DFT results

With r2SCAN, we obtain for Co1 Cu1 Sn2 (P-3m1) an electronic density of states near the Fermi level (within about 0.2 eV) of 0.587 states/eV per atom and a mean Fermi velocity ⟨v<sub>F</sub>⟩ of 5.903 10⁵ m/s.
With rev-vdW-DF2, we obtain for Mo1 Te4 V1 (P-6m2) an electronic density of states near the Fermi level (within about 0.4 eV) of 0.365 states/eV per atom, a degree of spin polarisation around E<sub>F</sub> of -17.52 % and a largest on-site spin moment of 0.844 μB.
With PET-OMat-S (machine-learned potential), we obtain for a neutral Si vacancy defect (VSi) (site 2 of 4) in Pd2 Si4 Ti1 Zr1 (Pm) (32-atom supercell, referenced to the pure elements) a ΔE<sub>f</sub> of 0.84 eV.
With PBEsol, we obtain for Co1 Mn1 P1 (P-62m) a computed energy gap of 0.00 eV.
With LDA, we obtain for ordered SnS<sub>1.5</sub>Se<sub>0.5</sub> (Cm) an atomic volume of 22.3 Å³ per atom.
With r2SCAN, we obtain for Fe3CoPtNi (Amm2) an electronic density of states near the Fermi level (within about 0.2 eV) of 0.874 states/eV per atom, a degree of spin polarisation around E<sub>F</sub> of -68.01 % and a largest on-site spin moment of 3.116 μB.
Calculations on a freestanding sheet of Bi1 Ge1 Sb1 Te4 (Cm) (1-layer slab) with r2SCAN (remark: doubtful: it includes the strain energy of another functional's geometry) yield a heat of formation of -0.12 eV atom⁻¹.
With LDA, we obtain for the (11-20) surface of AgGaO2 (P3m1) (7.7 Å film) an electron affinity of 5.42 eV.
With PET-OMAD-S (machine-learned potential), we obtain for the (010) surface of HfTaNbC3 (Imm2) (9.0 Å film) a γ<sub>surf</sub> of 1.68 J/m².
With r2SCAN+D3(BJ)-ATM, we obtain for the (110) surface of Sc3InN4 (P4/mmm) (11.4 Å film) an electron affinity of 2.79 eV.
Calculations on a freestanding sheet of Nb1 S3 Se1 Sn1 (Cm) (2-layer stack) with r2SCAN+D3(BJ) yield a cleaving energy of 0.34 J/m².
With PBEsol, we obtain for Co2 Mo2 Ni1 (I4/mmm) an electronic density of states near the Fermi level (within about 0.2 eV) of 1.113 states/eV per atom, a degree of spin polarisation around E<sub>F</sub> of -54.88 % and a largest on-site spin moment of 1.088 μB.
With PBE+D3, we obtain for the (11-20) surface of ordered In<sub>0.5</sub>Ga<sub>0.5</sub>P (P3m1) (thickness t = 8.0 Å) (remark: doubtful: it includes the strain energy of another functional's geometry) a γ<sub>surf</sub> of 0.71 J/m².
With rSCAN, we obtain for a film with its surfaces parallel to the (010) planes of Re1 W1 (approx. thickness: 9 Å, orientation: {110} (parent cubic basis)) an electronic density of states near the Fermi level (within about 0.2 eV) of 1.003 states/eV per atom.
With PBE, we obtain for the (100) surface of Cu2 La1 Sn2 (P4/nmm) (thickness t = 9.0 Å) a work function Φ of 4.01 eV.
Calculations on a neutral Rh-on-Mo antisite in MoRh (R-3m) (under -1% of biaxial strain in the (0001) plane ({111} on the underlying cubic axes), 32-atom cell, Mo-rich) with PET-MAD-S 1.6 (machine-learned potential) yield a ΔE<sub>f</sub> of -0.56 eV.
With PBE, we obtain for the (0001) surface of 2H-Ag (thickness t = 9.6 Å) a mean nearest-neighbour (NN) spacing of 2.922 Å, a film thickness t from the outermost nuclear positions of 7.154 Å and a shortest interatomic distance d<sub>min</sub> of 2.916 Å.
Calculations on a (001) film of YAs (about 12 Å thick, with Sc for the outermost Y) with HSE06 yield a computed energy gap of 0.00 eV.
With rev-vdW-DF2, we obtain for a freestanding sheet of Au1 Br1 (P4<sub>2</sub>/ncm) (3-layer stack) an E<sub>vac</sub> − E<sub>VBM</sub> of 5.49 eV.
Calculations on the (110) surface of ZnTe (F-43m) (10.9 Å film) with PBE yield a mean nearest-neighbour (NN) spacing of 2.637 Å, a film thickness t from the outermost nuclear positions of 9.113 Å and a shortest interatomic distance d<sub>min</sub> of 2.613 Å.
Calculations on Mo1 S3 Se1 Ti1 (P3m1) with rev-vdW-DF2 yield a lattice constant a of 3.274 Å and a unit-cell parameter c of 24.59 Å.
Calculations on a sheet of PbI2 (Cmce) (4 layers) with rSCAN yield an electron affinity of 3.78 eV.
With r2SCAN, we obtain for ordered NaCl<sub>0.8</sub>Br<sub>0.2</sub> (C2/m) a lattice constant a of 6.934 Å, a b of 4.003 Å and a unit-cell parameter c of 16.50 Å.
Calculations on AlCo (P4/mmm) with PBE yield a computed energy gap of 0.00 eV. In experiments on AlCo (Pm-3m), the band gap is 0 eV (metallic, no gap).
Calculations on a freestanding sheet of C1 I1 Y1 (C2/m) (2-layer stack) with PBE+D3(BJ) yield a mean nearest-neighbour (NN) spacing of 2.245 Å, a thickness t measured between outermost atomic centres of 17.34 Å and an average spacing between adjacent layers of 10.38 Å.
Calculations on a freestanding sheet of In1 Te1 with r2SCAN yield a lattice constant a of 4.335 Å, a mean nearest-neighbour (NN) spacing of 2.824 Å, a thickness t measured between outermost atomic centres of 5.544 Å and an In–neighbour distance averaged over the 4 closest atoms of 2.840 Å.
Calculations on a N-for-C substitution (NC) (site 5 of 5) in C5 Hf2 Si3 (P3m1) (substitution level 1/15) with PBEsol yield a lattice constant a of 3.242 Å, a unit-cell parameter c of 13.65 Å, an average bond length at the dopant site (4 nearest neighbors) of 1.971 Å and a volume change per atom of -0.632 %.
Calculations on the (110) surface of K2 Se3 (Cmc2<sub>1</sub>) (thickness t = 6.0 Å) with LDA yield a mean nearest-neighbour (NN) spacing of 2.691 Å, a film thickness t from the outermost nuclear positions of 4.907 Å and a shortest interatomic distance d<sub>min</sub> of 2.388 Å.
Calculations on the (110) surface of P1 Pb1 S1 Y1 (P4/mmm) (thickness t = 8.7 Å) with PBE yield a mean nearest-neighbour (NN) spacing of 2.825 Å, a film thickness t from the outermost nuclear positions of 6.008 Å and a shortest interatomic distance d<sub>min</sub> of 2.699 Å.
With PBEsol+D3, we obtain for the (10-10) surface of wurtzite InN (P63mc) (9.3 Å film) a computed energy gap of 0.47 eV. Experiment gives bulk InN (P63mc) a band gap of 0.7 eV (300 K, direct).
With rev-vdW-DF2, we obtain for a neutral Ge vacancy in GeSb2Te4 (R3m) (28-atom cell) an average outward displacement of the defect's nearest neighbors of -0.030 Å and a maximum displacement of a host atom from its unrelaxed position of 0.201 Å.
Calculations on a freestanding sheet of Br1 P1 Zn2 (R3m) (2-layer stack) with PBE+D3(BJ) yield a mean nearest-neighbour (NN) spacing of 2.364 Å, a thickness t measured between outermost atomic centres of 10.45 Å and an average spacing between adjacent layers of 6.814 Å.